{"compound": "Ruddlesden-Popper Sr2TiO4", "space_group": "I4/mmm, tetragonal", "system": "ε_biax = +1.5% in the (110) plane", "method": "r2SCAN", "out-of-plane strain ε⊥ for the (110) orientation [%]": -0.916}
{"compound": "hexagonal HfWS2Te2", "space_group": "P-6m2, hexagonal", "method": "r2SCAN+rVV10", "V/N [Å³ per atom]": 23.8}
{"compound": "tetragonal intermetallic LaNi5Al2", "space_group": "I4/mmm, tetragonal", "method": "LDA", "density of electronic states g(E) within roughly 0.2 eV on either side of the Fermi level [states/eV per atom]": 0.420}
{"compound": "tetragonal BaCuPF", "space_group": "P4/nmm, tetragonal", "method": "r2SCAN", "density of electronic states g(E) within roughly 0.2 eV on either side of the Fermi level [states/eV per atom]": 0.338}
{"compound": "K2LaYO4", "space_group": "P2/m", "method": "r2SCAN", "hole effective mass (harmonic mean over directions) [m_e]": 1.216}
{"compound": "monoclinic BiSeBr", "space_group": "P2_1/m, monoclinic", "system": "shear strain of +1.12% between the [010] and [100] directions", "method": "LDA", "lowest zone-centre optic mode frequency (negative when imaginary) [1/cm]": 28.94}
{"compound": "hexagonal manganese germanide (Mn3Ge)", "space_group": "P6_3/mmc, hexagonal", "method": "HSE06", "remark": "doubtful; without LO-TO splitting", "highest-frequency Γ mode without LO–TO splitting [1/cm]": 234}
{"compound": "trigonal Pb5SnS4Se2", "space_group": "P-3m1, trigonal", "system": "+2.4% biaxial strain parallel to (11-20), zero out-of-plane strain", "method": "LC-ωPBE", "calculated band gap [eV]": 4.46}
{"compound": "tetragonal Sr2Ca2Ru4Si3Ge", "space_group": "I4mm, tetragonal", "method": "r2SCAN", "heat of formation [eV atom⁻¹]": -0.65}
{"compound": "monoclinic Zn3Si2GeP6", "space_group": "C2, monoclinic", "method": "r2SCAN", "heat of formation [eV atom⁻¹]": -0.32}
{"compound": "orthorhombic calcium yttrium carbide (CaYC4)", "space_group": "Cmmm, orthorhombic", "system": "[001] axis strained uniaxially by +1%", "method": "r2SCAN", "V/N [Å³ per atom]": 14.7}
{"compound": "tetragonal intermetallic Sr4CoAu", "space_group": "P4/mmm, tetragonal", "method": "PBEsol", "lowest zone-centre optic mode frequency (negative when imaginary) [1/cm]": 16.00}